{"compound": "the reaction Mo(N(CH3)2)2* + H* → Mo(N(CH3)2)* + HN(CH3)2* on Mo/Si-terminated tetragonal MoSi2(110)", "method": "rev-vdW-DF2", "remark": "this method missed its lab check; the saddle is only one stage's, and another may be higher; DFT didn't follow the whole path", "activation barrier from the separately adsorbed reactants [eV]": 1.31}
{"compound": "TaCl5* + Al* → TaCl4* + AlCl* on Al3Ta(110) (Al termination, precovered with 17.2 Al per nm²)", "system": "slab cell with a surface area of 1.4 nm²", "method": "rev-vdW-DF2", "remark": "this method missed its lab check on clean surfaces' barriers; an adsorbed state may be short-lived", "activation barrier from the separately adsorbed reactants [eV]": 0.17}
{"compound": "formation of C2H6* and Al* from Al(C2H5)* and H* on the Al-terminated NiAl (100) facet", "method": "r²SCAN+rVV10//rev-vdW-DF2", "remark": "the same calculation in rev-vdW-DF2 missed its lab check", "activation barrier from the separately adsorbed reactants [eV]": 1.78}
{"compound": "NiHCl(a) + H(a) → NiCl(a) + H2(a) on Ni2Al3(10-11) (Al-terminated)", "method": "RPBE//rev-vdW-DF2", "remark": "the saddle is only one stage's, and another may be higher; DFT didn't follow the whole path", "activation barrier from the separately adsorbed reactants [eV]": 0.84}
{"compound": "Al(CH3)2ClI* + Cu* ⟶ Al(CH3)ClI* + Cu(CH3)* on the mixed Al-Cu termination of the η2 phase of CuAl, (001) with axes b < c < a", "method": "optB88-vdW//rev-vdW-DF2", "remark": "the same calculation in rev-vdW-DF2 missed its lab check", "activation barrier from the separately adsorbed reactants [eV]": 1.28}
{"compound": "the reaction H2* + O* → OH* + H* on Al/Ru-terminated RuAl(110)", "method": "RPBE//rev-vdW-DF2", "remark": "DFT didn't follow the whole path", "activation barrier from the separately adsorbed reactants [eV]": 1.37}
{"compound": "the reaction CCHCH2CHC* + O* → CCHCHCHC* + OH* on Pt(111)", "method": "rev-vdW-DF2", "remark": "this method missed its lab check", "activation barrier from the separately adsorbed reactants [eV]": 1.46}
{"compound": "H2O_ads + F_ads → HF_ads + OH_ads on mixed Al/Cu-terminated θ-CuAl2(101)", "method": "rev-vdW-DF2", "remark": "this method missed its lab check; a lower minimum lies just before the saddle", "activation barrier from the separately adsorbed reactants [eV]": 0.71}
{"compound": "the reaction ZrCpCl3* + Al* → ZrCpCl2* + AlCl* on Al-terminated D023-ZrAl3(110)", "method": "RPBE//rev-vdW-DF2", "activation barrier from the separately adsorbed reactants [eV]": 0.59}
{"compound": "Si3H8(a) + Br(a) → SiH3SiH2SiH2(a) + HBr(a) step on the Si termination of HfSi(210) (axis lengths b < c < a)", "method": "r²SCAN+rVV10//rev-vdW-DF2", "remark": "the same calculation in rev-vdW-DF2 missed its lab check; an adsorbate has partly split; close to its periodic image, so may depend on the cell's size; a much lower path may exist; the path's real top is probably higher; only an estimate, as no saddle converged", "activation barrier from the separately adsorbed reactants [eV]": 2.86}
{"compound": "TiI4(ad) + Al(CH3CH(CH2)CH3)2(ad) → TiI3(ad) + Al(CH3CH(CH2)CH3)2I(ad) on Al3Ti(110) (Al-terminated)", "method": "RPBE//rev-vdW-DF2", "activation barrier from the separately adsorbed reactants [eV]": 0.87}
{"compound": "reaction Ru(PhEt)* + O* → Ru* + cyclo[C(CH2CH3)CH(O)CHCHCHCH]* on Ru(10-11)", "system": "PhEt: ethylbenzene", "method": "optB88-vdW//rev-vdW-DF2", "remark": "the same calculation in rev-vdW-DF2 missed its lab check; the saddle is only one stage's, and another may be higher; DFT didn't follow the whole path", "activation barrier from the separately adsorbed reactants [eV]": 2.48}